DFT results

Calculations on Mg-doped, O-deficient tetragonal Hf₀.₅Zr₀.₅O₂ (P42/nmc) with Mg on 3.12% of cation sites and compensating vacancies on 1.56% of O sites (in-plane lattice fixed to the polar phase's (001) plane at -1% biaxial strain, most stable orientation of this phase, one Zr₁₆Hf₁₅MgO₆₃ special quasirandom structure) with r2SCAN+rVV10 yield an ECN of Mg of 5.1, a mean interatomic distance from Mg to its bonded neighbors of 2.092 Å, an ECN of Hf of 6.6, a mean interatomic distance from Hf to its bonded neighbors of 2.130 Å, an ECN of Zr of 6.7 and a mean interatomic distance from Zr to its bonded neighbors of 2.150 Å.
Calculations on a C atom (in C4H8O; bonded to 2 H and 2 C; one of 2 alike) of reacted butanal (turned into C5H11O (with CH3 from the slab, on Si)) on α-cristobalite SiO2(101) with 2.4 OSiMe3 and 2.4 OH per nm² (coverage 0.61 per nm²) with r2SCAN ΔSCF on r2SCAN+rVV10 geometries (remark: its lab check passed, but had no case like this; one of several forms of this termination; other products may be lower) yield a binding energy E_b of the carbon 1s level with respect to the vacuum level of the surface without adsorbates (calibrated to one measured line) of 289.67 eV.
Calculations on the gas-phase DI process e⁻ + SiF₂(OSiH₃) → 2e⁻ + SiF₂⁺ + SiH₃O with PBE0-D3(BJ)//ωB97X-D3(BJ) (remark: not checked against measurements) yield a 0 K thermochemical limit for the reaction of 14.25 eV.
With LAK on r2SCAN geometries, we obtain for a Zn atom (bonded to 4 O; 3.37 Å from the defect) at an O vacancy holding one H (charge -1; as H on metal; the missing O was bonded to 1 In and 3 Zn; nearest metals Zn at 1.8 Å, Zn at 2.1 Å, In at 2.2 Å, Zn at 2.4 Å and Zn at 3.3 Å) in indium zinc oxide (amorphous, 1 In per 1 Zn) (remark: such values missed their lab check; a learned potential made the glass; it may ionize in a larger cell; metals trap two of the electrons, and in HSE06 such forms are almost never as stable as charge +1) a ⁶⁷Zn quadrupole coupling constant (C_Q) of -11.2 MHz.
With optB88-vdW//rev-vdW-DF2, we obtain for SiBrCl₃* dissociation to SiBrCl₂* + Cl* over Si-terminated TiSi(210) (lattice constants b < c < a) (remark: not checked against measurements) a reaction energy E_rxn, non-interacting separate adsorbates of -1.78 eV.
With a collision-limit estimate on ωB97M-V//PBE0-D3(BJ), we obtain for the gas-phase reaction Sn(NMe2) → Sn + NMe2 (remark: not checked against measurements; spin-orbit coupling is treated only roughly) a log10 of the upper limit to the high-pressure-limit rate constant (s⁻¹) at 200 °C of -8.9, a log10 of the upper limit to the high-pressure-limit rate constant (s⁻¹) at 300 °C of -4.6 and a log10 of the upper limit to the high-pressure-limit rate constant (s⁻¹) at 400 °C of -1.5.
With ωB97M-V//ωB97X-D3(BJ), we obtain for the gas-phase dissociative ionization e⁻ + AlH2(SiH3) → AlH(SiH3)⁺ + H + 2 e⁻ (remark: not checked against measurements) a 0 K thermochemical limit for the reaction of 10.02 eV.
With PBE0-D3(BJ)//ωB97X-D3(BJ), we obtain for the gas-phase ion-pair dissociation e⁻ + BiOF → BiF⁺ + O⁻ + e⁻ (remark: not checked against measurements) a 0 K thermochemical limit for the reaction of 10.49 eV.